Calculated properties

At the HISS level, an O3≡Si• dangling bond near the SiO$_2$/Si$_{0.75}$Ge$_{0.25}$(001) interface, with the Si$_{0.75}$Ge$_{0.25}$ pseudomorphically strained to Si (3.6 Å into the amorphous SiO2 from interface 2, total charge 0, reaction: Si-H + HCl → Si-Cl + H2) (remark: one path at one site in one model; not checked against measurements) shows a barrier for the forward reaction of 1.85 eV, a reverse energy barrier of 2.25 eV and a ΔE$_{rxn}$ of -0.40 eV.
According to HISS, a Si dangling bond (backed by three Si, a model of the Pb1 centre) near the interface of structural model 2 of the Si(001)/SiO$_2$ interface (1.1 Å into the Si from interface 2, total charge 0, reaction: Si-H → H in one of that atom's back bonds) (remark: one path at one site in one model; the bonds that change differ from those named; an end point may not be fully relaxed; more than one step, with one saddle converged; the same calculation in HSE06 missed its lab check) has a barrier for the forward reaction of 2.08 eV and a reverse energy barrier of 0.55 eV.
According to r2SCAN+rVV10, an O vacancy near the interface of Al2O3 on Al0.25Ga0.75N(0001) (0.8 Å into the amorphous Al2O3 from interface 1, the Ga face, (0001), of Al0.25Ga0.75N against Al2O3, total charge 0, reaction: the O vacancy + H2 → 2 H on its cations) (remark: one path at one site in one model; an end point may not be fully relaxed; more than one step, with one saddle converged; not checked against measurements) has a barrier for the forward reaction of 0.60 eV.
At the r2SCAN+rVV10 level, a regular In-O bond near the interface of amorphous HfO2 on amorphous In2O3 (1.1 Å into the amorphous In2O3 from interface 2, total charge 0, reaction: In-O + H2 → In-H + H-O) (remark: one path at one site in one model; an end point may not be fully relaxed; not checked against measurements) shows a barrier for the forward reaction of 0.27 eV, a reverse energy barrier of 0.66 eV and a ΔE$_{rxn}$ of -0.39 eV.
At the RPBE level, a Ge dangling bond (backed by three Ge) near the interface of GeO2 on Ge(001) (1.5 Å into the Ge from interface 2, total charge 0, reaction: Ge-H → H in one of that atom's back bonds) (remark: one path at one site in one model; not checked against measurements) shows a barrier for the forward reaction of 0.88 eV, a reverse energy barrier of 0.32 eV and a ΔE$_{rxn}$ of 0.55 eV.
At the r2SCAN level, normal O site near the interface of an amorphous Al$_2$O$_3$ film on amorphous InGaZnO$_4$ (2.0 Å into the amorphous Al2O3 from interface 2, total charge +1, reaction: O-H → H on another O, sought towards the channel's middle) (remark: one path at one site in one model; not checked against measurements) shows a barrier for the forward reaction of 0.36 eV, a reverse energy barrier of 0.18 eV and a ΔE$_{rxn}$ of 0.18 eV.
According to r2SCAN, an O vacancy near the interface of amorphous HfO2 on amorphous In3GaZn2O8 (0.5 Å into the amorphous In3GaZn2O8 from interface 2, total charge +1, reaction: H in the O vacancy → the vacancy + H on a nearby anion) (remark: one path at one site in one model; may include a change elsewhere in the stack; not checked against measurements) has a barrier for the forward reaction of 1.39 eV.
According to HISS, an O vacancy near the interface of a HfO$_2$ and SiO$_2$ bilayer on Si(001), HfO$_2$ outermost (1.1 Å into the amorphous HfO2 from interface 2, the first interface of SiO2 with HfO2, total charge 0, reaction: the O vacancy + H2 → 2 H on its cations) (remark: one path at one site in one model; the start was held apart, and is no minimum; the H2 is bound to the site; a doubtful saddle; no saddle lies above both ends; not checked against measurements) has a barrier for the forward reaction of 0.00 eV.
According to r2SCAN, an O vacancy near the interface of Al2O3 on Ga-terminated GaAs(001) (2.5 Å into the amorphous Al2O3 from interface 1, the upper cation-terminated (001) face of GaAs against Al2O3, total charge +1, reaction: H in the O vacancy → the vacancy + H on a nearby anion) (remark: one path at one site in one model; may include a change elsewhere in the stack; not checked against measurements) has a barrier for the forward reaction of 1.99 eV, a reverse energy barrier of 0.11 eV and a ΔE$_{rxn}$ of 1.88 eV.
According to r2SCAN+rVV10, Si DB with N_2O backbonding near the Si$_4$O$_5$N$_2$/Si(001) interface (4.1 Å into the amorphous Si4O5N2 from interface 1, total charge 0, reaction: Si• + HF → Si-F + H) (remark: one path at one site in one model; not checked against measurements) has a barrier for the forward reaction of 2.05 eV, a reverse energy barrier of 1.56 eV and a ΔE$_{rxn}$ of 0.49 eV.
At the LC-ωPBE level, a Ga DB (As_2O back-bonded) near Al$_2$O$_3$/In$_{0.5}$Ga$_{0.5}$As(001) with cation termination (0.5 Å into the In0.5Ga0.5As from interface 2, the lower cation-terminated (001) face of In0.5Ga0.5As against Al2O3, total charge 0, reaction: Ga• + HCl → Ga-Cl + H) (remark: one path at one site in one model; the dangling bond's spin starts on another atom; the released atom ends up bonded, not free; not checked against measurements) shows a barrier for the forward reaction of 0.17 eV.
According to HSE06, a near-interface N dangling bond back-bonded to three Ga for Si$_3$N$_4$ on polar GaN faces (0.8 Å into the GaN from interface 2, the N face, (000-1), of GaN against Si3N4, total charge 0, reaction: N• + H2 → N-H + H) (remark: one path at one site in one model; the released atom ends up bonded, not free; the reactants have a lower arrangement; not checked against measurements) has a barrier for the forward reaction of 0.07 eV.